DFT results

a-Si:H (10% H, H₁₂Si₁₀₈ cell), one HCl molecule, at one cell's bottleneck, in a ring of 16 Si atoms, centred 1.29 Å from the nearest atom of the undisturbed glass, closest contact H to H 1.34 Å by rev-vdW-DF2 on r²SCAN+rVV10 geometries (remark: not checked against measurements; a learned potential made the glass; for the intact gas, which may also react with the glass) => activation energy of permeability (peak of the lowest-barrier path across the glass, gas-phase reference) 1.76 eV, diffusion barrier (highest point on the lowest-barrier path through the glass, relative to the lowest-energy site) 1.76 eV
amorphous SiOCN with 11% H (modelled as Si40O40N18C10H14), one triplet O2 molecule, at one cell's bottleneck, in a ring of 7 Si, 2 N and 5 O atoms, centred 1.73 Å from the nearest atom of the undisturbed glass, closest contact O to O 2.37 Å by r²SCAN+rVV10 (remark: not checked against measurements; the glass is a bond-switching model; the search can miss sites where the gas takes an electron or reacts) => activation energy of permeability (peak of the lowest-barrier path across the glass, gas-phase reference) 1.56 eV, diffusion barrier (highest point on the lowest-barrier path through the glass, relative to the lowest-energy site) 1.86 eV, ZPE-corrected minus uncorrected permeation barrier 0.06 eV
amorphous Si₄₀O₇₀ cell representing SiOₓ at x = 1.75, one Ar atom, at one cell's bottleneck, in a ring of 8 Si and 7 O atoms, centred 2.54 Å from the nearest atom of the undisturbed glass, closest contact Ar to O 2.77 Å by PBE0-D3(BJ) on r²SCAN+rVV10 geometries (remark: not checked against measurements; the glass is a bond-switching model) => activation energy of permeability (peak of the lowest-barrier path across the glass, gas-phase reference) 0.51 eV, diffusion barrier (highest point on the lowest-barrier path through the glass, relative to the lowest-energy site) 0.77 eV
carbon-doped oxide (SiCOH) with one CH3 for every three Si (amorphous Si₃₀C₁₀O₅₅H₃₀ model), one NO molecule, at one cell's bottleneck, centred 2.06 Å from the nearest atom of the undisturbed glass, closest contact N to H 2.42 Å by r²SCAN+rVV10 (remark: not checked against measurements; the glass is a bond-switching model; the search can miss sites where the gas takes an electron or reacts; the gas only turns or shifts at the saddle; the top is approximate, as no saddle converged) => activation energy of permeability (peak of the lowest-barrier path across the glass, gas-phase reference) 0.17 eV, diffusion barrier (highest point on the lowest-barrier path through the glass, relative to the lowest-energy site) 0.45 eV, ZPE-corrected minus uncorrected permeation barrier 0.04 eV